DFT results

an antipolar o-HfO2 (001) film (Pbca, freestanding, 8 cation layers thick) (hkl relative to a 10.0 Å × 5.2 Å × 5.0 Å cell, unpassivated) was studied in one-shot HSE06 on r²SCAN+rVV10 orbitals and geometries (remark: not checked against measurements; the k-mesh can miss a band edge), where its mean ionization potential (IP) of the top and bottom surfaces equals 7.84 eV, its mean electron affinity of the two faces equals 2.61 eV and its calculated bandgap (counting any surface states) equals 5.2 eV.
Within HSE06 on r²SCAN+rVV10 geometries, a free-standing (112) film of 8 cation layers cut from tetragonal (P42/nmc) ZrO2 (indexed on a 3.6 × 3.6 × 5.2 Å cell, with 3 × (O replaced by NH) on each face per 37 Å² cell) (remark: not checked against measurements; sensitive to the arrangement of H; the k-mesh can miss a band edge) is found to have a mean ionization potential (IP) of the top and bottom surfaces of 5.20 eV, a mean electron affinity of the two faces of 0.88 eV and a calculated bandgap (counting any surface states) of 4.3 eV.
Within r²SCAN+rVV10, an antipolar o-Hf0.5Zr0.5O2 (010) film (Pbca, freestanding, 6 cation layers thick) (-1.5% equibiaxial strain, adsorbate-free, plane-by-plane Hf/Zr alternation, hkl relative to a 10.0 × 5.2 × 5.1 Å cell) (remark: the same calculation in HSE06 missed its lab check; the k-mesh can miss a band edge) is found to have an IP (bulk VBM, higher-vacuum-level side) of 8.47 eV and an IP (bulk VBM, lower-vacuum-level side) of 8.26 eV.